Simulation summary

| crystal | space group | theory | ratio of the second-largest to the largest principal plasma energy | α_sol (flat surface) [%] | visible light transmission (VLT) at 10 nm film thickness [%] | −Re(ε)/Im(ε) at a wavelength of 633 nm | reflectance at 633 nm [%] | 633 nm reflectivity contrast between light polarizations [points] |
|---|---|---|---|---|---|---|---|---|
| Zr3N | R-3c | DFT-r2SCAN | 0.75 | 46 | 24 | 0.00 | 55 | 11 |
| ThRu2Ge2 | I4/mmm | DFT-r2SCAN | 0.57 | 51 | 26 | 0.00 | 45 | 17 |